- montebrasite (LiAl(PO₄)(OH)), hole transport: r²SCAN+SOC Seebeck coefficient (1e+18 cm⁻³ doping, 600 K) 796 μV K⁻¹, Seebeck coefficient (1e+19 cm⁻³ doping, 600 K) 598 μV K⁻¹, Seebeck coefficient (1e+20 cm⁻³ doping, 600 K) 400 μV K⁻¹, Seebeck coefficient (1e+21 cm⁻³ doping, 600 K) 202 μV K⁻¹
- copper magnesium tin sulfide (Cu₂MgSn₃S₈) [R3̄m, rhombohedral], n-type conduction: HSE06+SOC Seebeck coefficient (1e+18 cm⁻³ doping, 600 K) -571 μV K⁻¹, Seebeck coefficient (1e+19 cm⁻³ doping, 600 K) -376 μV K⁻¹, Seebeck coefficient (1e+20 cm⁻³ doping, 600 K) -194 μV K⁻¹, Seebeck coefficient (1e+21 cm⁻³ doping, 600 K) -58 μV K⁻¹
- Y2SeS2 [Immm], electrons: HSE06+SOC Seebeck coefficient (1e+18 cm⁻³ doping, 600 K) -521 μV K⁻¹, Seebeck coefficient (1e+19 cm⁻³ doping, 600 K) -326 μV K⁻¹, Seebeck coefficient (1e+20 cm⁻³ doping, 600 K) -153 μV K⁻¹, Seebeck coefficient (1e+21 cm⁻³ doping, 600 K) -74 μV K⁻¹
- cesium gold fluoride (CsAuF₄) [Immm, orthorhombic], n-type conduction: HSE06+SOC Seebeck coefficient (1e+18 cm⁻³ doping, 600 K) -768 μV K⁻¹, Seebeck coefficient (1e+19 cm⁻³ doping, 600 K) -569 μV K⁻¹, Seebeck coefficient (1e+20 cm⁻³ doping, 600 K) -370 μV K⁻¹, Seebeck coefficient (1e+21 cm⁻³ doping, 600 K) -167 μV K⁻¹